First-principles data

We ran DFT-r2SCAN on CuAuSn3 (space group P-1) and found that its imaginary part of the interband dielectric function at 3 eV is 9.9 and its imaginary part of the interband dielectric function at 5 eV is 4.2.